Calculated properties

Within LDA, rhombohedral Y2Ni2SiTe [R3m, #160] is found to have a frequency of the lowest Γ-point optical mode (negative values denote imaginary frequencies) of 108.0 cm⁻¹.

Within PBE, rhombohedral Zr2RuFeSe2 [R3m, #160] is found to have a frequency of the lowest Γ-point optical mode (negative values denote imaginary frequencies) of 114.0 cm⁻¹.

Within PBE, tetragonal NiAg2Al3 [P4/mmm, #123] is found to have a frequency of the lowest Γ-point optical mode (negative values denote imaginary frequencies) of 58.11 cm⁻¹.

rhombohedral BiSbSeTe2 [R3m, #160] was studied in PBE+D3(BJ), where its frequency of the lowest Γ-point optical mode (negative values denote imaginary frequencies) equals 45.12 cm⁻¹.

Cs3RbBr2I2 [R-3m] was studied in PET-MAD-S 1.6 (machine-learned potential), where its frequency of the lowest Γ-point optical mode (negative values denote imaginary frequencies) equals 28.67 cm⁻¹.

Within PET-OMAD-S (machine-learned potential), rhombohedral HgZnSeTe [R3m, #160] is found to have a frequency of the lowest Γ-point optical mode (negative values denote imaginary frequencies) of 27.66 cm⁻¹.

Within PET-OMAD-S (machine-learned potential), tetragonal Mg2SnSiN4 [I-4, #82] is found to have a frequency of the lowest Γ-point optical mode (negative values denote imaginary frequencies) of 217.9 cm⁻¹.

monoclinic ZrSnS2Se2 [Pm, #6] was studied in PET-OMat-S+D3(BJ) (machine-learned potential), where its frequency of the lowest Γ-point optical mode (negative values denote imaginary frequencies) equals 48.43 cm⁻¹.

tetragonal YSc2InN4 [I-4m2, #119] was studied in PBEsol, where its frequency of the lowest Γ-point optical mode (negative values denote imaginary frequencies) equals 138.8 cm⁻¹.

trigonal Ga2AlPAs2 [P3m1, #156] was studied in PET-OMAD-S (machine-learned potential), where its frequency of the lowest Γ-point optical mode (negative values denote imaginary frequencies) equals 51.82 cm⁻¹.

hexagonal KMo2AgC2 [P-6m2, #187] was studied in PBEsol, where its frequency of the lowest Γ-point optical mode (negative values denote imaginary frequencies) equals 58.93 cm⁻¹.

Within PBE, PdNi3Si4 [P21/m] is found to have a frequency of the lowest Γ-point optical mode (negative values denote imaginary frequencies) of 110.3 cm⁻¹.

trigonal BaCa2F6 [P-3m1, #164] was studied in PBEsol, where its frequency of the lowest Γ-point optical mode (negative values denote imaginary frequencies) equals 80.71 cm⁻¹.

Within PBE, Pb5SeTe4 [C2/m] is found to have a frequency of the lowest Γ-point optical mode (negative values denote imaginary frequencies) of 21.64 cm⁻¹.

Within PBEsol, tetragonal Sr2HfSnO6 [I4/m, #87] is found to have a frequency of the lowest Γ-point optical mode (negative values denote imaginary frequencies) of -75.08 cm⁻¹.

hexagonal HfMoN2 [P-6m2, #187] was studied in PBE, where its frequency of the lowest Γ-point optical mode (negative values denote imaginary frequencies) equals 145.9 cm⁻¹.

monoclinic GaAlS3 [Cc, #9] was studied in PET-MAD-S 1.6 (machine-learned potential), where its frequency of the lowest Γ-point optical mode (negative values denote imaginary frequencies) equals 81.12 cm⁻¹.

rhombohedral In2SeS [R3m, #160] was studied in PBE+D3(BJ), where its frequency of the lowest Γ-point optical mode (negative values denote imaginary frequencies) equals 41.51 cm⁻¹.

tetragonal LaPdRuSn2 [I-4m2, #119] was studied in PET-MAD-S 1.6 (machine-learned potential), where its frequency of the lowest Γ-point optical mode (negative values denote imaginary frequencies) equals 59.20 cm⁻¹.

Within EAM (force field), orthorhombic FePtNi2 [Pmmm, #47] is found to have a frequency of the lowest Γ-point optical mode (negative values denote imaginary frequencies) of 71.53 cm⁻¹.

In5P3As2 [R3m] was studied in PET-OMat-S (machine-learned potential), where its frequency of the lowest Γ-point optical mode (negative values denote imaginary frequencies) equals 33.82 cm⁻¹.

orthorhombic PtPd2Ni3Si3 [Amm2, #38] was studied in MACE-MPA-0 (machine-learned potential), where its frequency of the lowest Γ-point optical mode (negative values denote imaginary frequencies) equals 75.56 cm⁻¹.

orthorhombic ScNbN2Br2 [Pmm2, #25] was studied in MACE-MPA-0+D3(BJ) (machine-learned potential), where its frequency of the lowest Γ-point optical mode (negative values denote imaginary frequencies) equals -181.0 cm⁻¹.

Within MEAM (force field), CoNi4Al5 [P4/mmm] is found to have a frequency of the lowest Γ-point optical mode (negative values denote imaginary frequencies) of 96.42 cm⁻¹.

MgCd2ZnO4 [P3m1] was studied in MACE-MPA-0 (machine-learned potential), where its frequency of the lowest Γ-point optical mode (negative values denote imaginary frequencies) equals 38.25 cm⁻¹.

Within PBE, AuGaAl [F-43m] is found to have a frequency of the lowest Γ-point optical mode (negative values denote imaginary frequencies) of 153.2 cm⁻¹.

Within PBEsol, hexagonal TaNbN2 [P-6m2, #187] is found to have a frequency of the lowest Γ-point optical mode (negative values denote imaginary frequencies) of 183.4 cm⁻¹.

rhombohedral Al5P3As2 [R3m, #160] was studied in PBEsol, where its frequency of the lowest Γ-point optical mode (negative values denote imaginary frequencies) equals 58.01 cm⁻¹.

orthorhombic TaWGeSi3 [Amm2, #38] was studied in PET-OMat-S (machine-learned potential), where its frequency of the lowest Γ-point optical mode (negative values denote imaginary frequencies) equals 127.5 cm⁻¹.

Within PBEsol, monoclinic YNbO4 [P2_1, #4] is found to have a frequency of the lowest Γ-point optical mode (negative values denote imaginary frequencies) of 113.8 cm⁻¹.

NbSnS4 [P2/m] was studied in PBE+D3(BJ), where its frequency of the lowest Γ-point optical mode (negative values denote imaginary frequencies) equals 13.38 cm⁻¹.

monoclinic CaH4CdO4 [P2/m, #10] was studied in PBE+D3(BJ), where its frequency of the lowest Γ-point optical mode (negative values denote imaginary frequencies) equals 96.48 cm⁻¹ and its one-third of the trace of the high-frequency dielectric tensor equals 3.083.